{"compound": "bare wurtzite ZnO(10-10)", "system": "surface Zn atom (bonded to 3 O, and to Si of the adsorbate; 0.3 Å above the adsorbate-free surface's top heavy atom) beside the adsorbed product of the step Si2Cl6 → SiCl3* + SiCl3* (SiCl3 = trichlorosilyl), coverage 0.75 per nm²", "method": "r2SCAN ΔSCF on r2SCAN+rVV10 geometries", "remark": "its lab check passed, but had no case like this; its calibration, in a metal, may not carry over; the product may have lower forms", "Zn 2p3/2 core-level binding energy (CLBE, from the surface's pre-adsorption vacuum level, aligned to one measured peak) [eV]": 1026.91}
{"compound": "PtO(cod) adsorbed on Pt(111)", "system": "cod: 1,5-cyclooctadiene", "method": "rev-vdW-DF2", "remark": "this method missed its lab check", "formation energy relative to Pt(s), CH₄(g), H₂O(g) and H₂(g) [eV]": 7.61}
{"compound": "amorphous InGaZnO₄ with a surface OH density of 6.9 nm⁻²", "system": "band of the Si-O stretch of O bonded to Ga and Si (mixed with the Si-O stretch of OH bonded to Si; one mode per cell) at the reacting site after the step O-Si(SiCl3)Cl2* + H2O → O-Si(SiCl3)Cl(OH)* + HCl (earlier: Si2Cl6 binds at O-H and loses Cl as HCl; SiCl3 = trichlorosilyl), 1.2 nm² cell", "method": "r2SCAN+rVV10", "remark": "such values missed their lab check in r2SCAN+rVV10; one small patch, and a learned potential made the glass; the product may have lower forms", "ν̃_harm [1/cm]": 1058, "vibrational wavenumber in the harmonic approximation with hydrogen exchanged for deuterium [1/cm]": 1058}
{"compound": "diamond cubic elemental silicon", "space_group": "Fd3̄m", "system": "Pd interstitial defect (Pdᵢ), neutral", "method": "HSE06 (partly with r2SCAN force constants) + T-matrix and Boltzmann transport", "remark": "the same calculation in r2SCAN missed its lab check; rough, as an atom is too loosely held to be harmonic", "lattice thermal conductivity at 300 K for a defect concentration of 1 × 10¹⁷ cm⁻³ [W/mK]": 172, "lattice thermal conductivity at 300 K for a defect concentration of 1 × 10¹⁸ cm⁻³ [W/mK]": 164, "κL at 300 K with 1 × 10¹⁹ defects/cm³ [W/mK]": 133, "lattice thermal conductivity (LTC) with 1 × 10^20 defects/cm^3 at T = 300 K [W/mK]": 64.9, "phononic thermal conductivity at 300 K with 1 × 10²¹ defects per cubic centimetre [W/mK]": 16.5}